Calculated properties

1. polar orthorhombic (Pca21) Hf0.5Zr0.5O2 with Zn on 3.12% of the cation sites and compensating vacancies on 1.56% of the O sites, (111) film at 0% biaxial strain, one quasi-random Zr16Hf15ZnO63 cell, uniform polarization reversal with the polar and spacer layers swapping roles: DFT-r2SCAN (remark: the same calculation in r2SCAN+rVV10 missed its lab check; real films switch at far lower fields) intrinsic coercive field from the path's steepest slope (forward) 11.4 MV/cm, intrinsic coercive field from the path's steepest slope (backward) 9.8 MV/cm
2. Pca2₁ Hf₀.₅Zr₀.₅O₂ with 6.25% Er on cation sites, compensated by vacancies on 1.56% of O sites, uniform cation-plane-crossing switching path through Pbcm (oxygen crosses), (001) film, ε_biax = 0%, one quasirandom Hf₁₅Zr₁₅Er₂O₆₃ cell: DFT-PBEsol (remark: the same calculation in r2SCAN+rVV10 missed its lab check; real films switch at far lower fields) intrinsic coercive field from the path's steepest slope (forward) 17.9 MV/cm, intrinsic coercive field from the path's steepest slope (backward) 16.9 MV/cm
3. polar o-HfO₂ with 12.5% of the cations replaced by Ce, uniform switching through the tetragonal structure, (111) film, ε_biax = 0%, one quasirandom Hf₂₈Ce₄O₆₄ cell: DFT-PBEsol (remark: the same calculation in r2SCAN+rVV10 missed its lab check; real films switch at far lower fields) intrinsic coercive field from the path's steepest slope (forward) 13.8 MV/cm, intrinsic coercive field from the path's steepest slope (backward) 13.1 MV/cm
4. ZrO₂ (polar orthorhombic, No. 29) doped with Al and V on 3.12% and 3.12% of the cation sites respectively, zero external stress, one special quasi-random Zr₃₀AlVO₆₄ cell, domain-wall-free switching with interchange of the spacer and polar layers: DFT (LDA) (remark: the same calculation in r2SCAN+rVV10 missed its lab check; real films switch at far lower fields) intrinsic coercive field from the path's steepest slope (forward) 6.9 MV/cm, intrinsic coercive field from the path's steepest slope (backward) 6.5 MV/cm
5. wurtzite ZnO with Li on 8.33% of the cation sites and Sc on 8.33% of the cation sites, stress-free, one quasi-random Zn40Li4Sc4O48 cell, uniform polarization reversal through the layered hexagonal structure: DFT-PBEsol (remark: the same calculation in r2SCAN+rVV10 missed its lab check; real films switch at far lower fields) intrinsic coercive field from the path's steepest slope (forward) 10.9 MV/cm, intrinsic coercive field from the path's steepest slope (backward) 9.8 MV/cm
6. polar o-Hf₀.₅Zr₀.₅O₂ with 12.5% of the cations replaced by Ce, uniform cation-plane-crossing switching path through Pbcm (oxygen crosses), (001) film, ε_biax = -2%, one quasirandom Hf₁₄Zr₁₄Ce₄O₆₄ cell: r²SCAN+rVV10 (remark: this method missed its lab check; real films switch at far lower fields) intrinsic coercive field from the path's steepest slope (forward) 15.8 MV/cm, intrinsic coercive field from the path's steepest slope (backward) 15.1 MV/cm
7. wurtzite ZnO with 25% Li and 25% In on the cation sublattice, stress-free, single Zn₂₄Li₁₂In₁₂O₄₈ special quasirandom structure, collective polarization reversal through the hexagonal-BN-like intermediate: DFT-r2SCAN (remark: the same calculation in r2SCAN+rVV10 missed its lab check; real films switch at far lower fields) intrinsic coercive field from the path's steepest slope (forward) 6.4 MV/cm, intrinsic coercive field from the path's steepest slope (backward) 7.1 MV/cm
8. polar orthorhombic (Pca21) ZrO₂ with Gd on 12.5% of the cation sites and F on 6.25% of the anion sites, stress-free, single Zr₂₈Gd₄O₆₀F₄ special quasirandom structure, collective polarization reversal through the Pbcm intermediate with oxygen crossing the cation planes: DFT-PBEsol (remark: the same calculation in r2SCAN+rVV10 missed its lab check; real films switch at far lower fields) intrinsic coercive field from the path's steepest slope (forward) 14.4 MV/cm, intrinsic coercive field from the path's steepest slope (backward) 14.4 MV/cm
9. polar orthorhombic (Pca21) HfO2 with Mg on 6.25% of the cation sites and compensating vacancies on 3.12% of the O sites, (111) film at 0% biaxial strain, one quasi-random Hf30Mg2O62 cell, uniform polarization reversal through the tetragonal structure: DFT (LDA) (remark: the same calculation in r2SCAN+rVV10 missed its lab check; the tetragonal structure is distorted; real films switch at far lower fields) intrinsic coercive field from the path's steepest slope (forward) 13.5 MV/cm, intrinsic coercive field from the path's steepest slope (backward) 11.8 MV/cm
10. polar orthorhombic (Pca21) HfO2 with Al on 6.25% of the cation sites and Ta on 6.25% of the cation sites, (001) film at 0% biaxial strain, one quasi-random Hf28Al2Ta2O64 cell, uniform polarization reversal with oxygen crossing the cation planes, through Pbcm: r²SCAN+rVV10 (remark: this method missed its lab check; real films switch at far lower fields) intrinsic coercive field from the path's steepest slope (forward) 16.5 MV/cm, intrinsic coercive field from the path's steepest slope (backward) 16.6 MV/cm
11. HfO₂ (polar orthorhombic, No. 29) doped with Ca and Nb on 3.12% and 6.25% of the cation sites respectively, zero stress, single Hf₂₉Nb₂CaO₆₄ SQS, homogeneous polarization switching via the tetragonal phase: DFT-PBEsol (remark: the same calculation in r2SCAN+rVV10 missed its lab check; real films switch at far lower fields) intrinsic coercive field from the path's steepest slope (forward) 16.3 MV/cm, intrinsic coercive field from the path's steepest slope (backward) 16.0 MV/cm
12. polar orthorhombic (Pca21) Hf0.75Zr0.25O2 with Sr on 6.25% of the cation sites and compensating vacancies on 3.12% of the O sites, stress-free, one quasi-random Hf23Zr7Sr2O62 cell, uniform polarization reversal with the polar and spacer layers swapping roles: r²SCAN+rVV10 (remark: this method missed its lab check; real films switch at far lower fields) intrinsic coercive field from the path's steepest slope (forward) 7.7 MV/cm, intrinsic coercive field from the path's steepest slope (backward) 3.0 MV/cm
13. HfO₂ (polar orthorhombic, No. 29) doped with Al and W on 12.5% and 6.25% of the cation sites respectively, zero external stress, one special quasi-random Hf₂₆Al₄W₂O₆₄ cell, domain-wall-free switching with interchange of the spacer and polar layers: r²SCAN+rVV10 (remark: this method missed its lab check; real films switch at far lower fields) intrinsic coercive field from the path's steepest slope (forward) 6.7 MV/cm, intrinsic coercive field from the path's steepest slope (backward) 11.4 MV/cm
14. wurtzite AlN with Zn on 16.7% of the cation sites and Hf on 16.7% of the cation sites, (0001) film at +3% biaxial strain, one quasi-random Al32Zn8Hf8N48 cell, uniform polarization reversal through the layered hexagonal structure: r²SCAN+rVV10 (remark: this method missed its lab check; real films switch at far lower fields) intrinsic coercive field from the path's steepest slope (forward) 16.3 MV/cm, intrinsic coercive field from the path's steepest slope (backward) 15.7 MV/cm